Simulation summary

[DFT (PBEsol)] rutile TiO2, (100) film at 0% biaxial strain, space group I212121, the ideal rutile cell's axes (remark: the same calculation in r2SCAN+rVV10 missed its lab check; its symmetry isn't settled; r2SCAN+rVV10 missed a lab check of how strain shifts anatase's soft mode; undoped rutile TiO2 comes out much too soft): proportion of the ionic dielectric response along a arising from the soft phonon = 0.93, ratio of the soft-mode dielectric strength to the ionic permittivity along b = 0.93
[rev-vdW-DF2] the reaction CH3NH* → CH3* + NH* on Al-terminated Ni2Al3(10-11): C-N bond length in the transition state (breaking bond) = 2.14 Å, rigid-slab imaginary frequency at the first-order saddle point, given as a positive number = 554 cm^-1, net Bader charge on the adsorbate in the activated complex = -1.43 e, ΔZPE‡ (forward) = -0.17 eV
[r²SCAN ΔSCF] amorphous indium-zinc oxide (1:2 In:Zn), O atom (neighbours In at 2.09 Å (which has 5 O), In at 2.22 Å (6 O), In at 2.29 Å (6 O), In at 2.31 Å (6 O)), quenched structure 6, no defects (remark: not checked against measurements; a learned potential made the glass): ΔEB(O 1s) with respect to the pristine-film O average = -0.24 eV
[RPBE//rev-vdW-DF2] decomposition of *CH₃OH to *CH₃ and *OH on N(CH₃)₂-modified Mo(321) (N(CH₃)₂ coverage 3.6 nm⁻²), lateral cell area: 1.11 nm²: reverse reaction barrier with respect to separately adsorbed products = 2.78 eV, transition-state level on the energy profile, with the gas-phase reactant as zero = 1.55 eV, transition-state destabilization relative to the clean surface, both energies referenced to the gas (positive = less stable) = 1.26 eV
[r²SCAN+rVV10] LaF₃(0001), ligand transfer F* + AlCl(CH3)2 → CH3* + AlFCl(CH3), which hands CH3 to a top La atom (originally bonded to 9 F; already with 1 CH3 in place of as many F), A = 1.33 nm² per surface cell: zero-point correction to the activation barrier from the adsorbed state = -0.02 eV, zero-point energy correction to the transition-state energy, relative to the separated reactants = 0.04 eV, zero-point energy change upon adsorption prior to reaction = 0.06 eV
[r2SCAN meta-GGA] amorphous gallium-zinc oxide (2:1 Ga:Zn), H atom (neighbours Ga at 1.58 Å (which has 3 O), Zn at 2.10 Å (4 O); nearest O at 2.49 and 2.60 Å) at interstitial H (charge -1; as H on metal; nearest metals Ga at 1.6 Å, Zn at 2.1 Å, Zn at 2.8 Å, Ga at 2.9 Å and Zn at 3.5 Å) (remark: such values missed their lab check, which had only other elements; a learned potential made the glass; usually not the lowest form at this charge; includes a lasting rearrangement of the glass): C_Q (e²qQ/h) of ²H = 0.069 MHz, asymmetry parameter of the nuclear quadrupole interaction = 0.15
[B2GP-PLYP-D3(BJ)//ωB97X-D3(BJ)] the gas-phase dissociation PdCl2(tmeda) → PdCl(tmeda) + Cl, tmeda: tetramethylethylenediamine (remark: not checked against measurements): D_0 = 3.38 eV
[r2SCAN meta-GGA] Si monovacancy near the interface between Si₄O₅N₂ and Si(001), 3.3 Å into the Si from interface 2, Si coordination 4 (remark: one site in one model; includes a wider rearrangement of the stack; the carrier is trapped on other atoms nearby; its rebonding leaves an atom further out short of a bond; not converged with the cell's size; a broken-symmetry spin state; the same calculation in HSE06 missed its lab check): effective correlation energy U_eff at charge state +1 = 0.45 eV, effective correlation energy U_eff at charge state 0 = 0.75 eV, effective correlation energy U_eff at charge state -1 = 0.08 eV, effective correlation energy U_eff at charge state -2 = 0.66 eV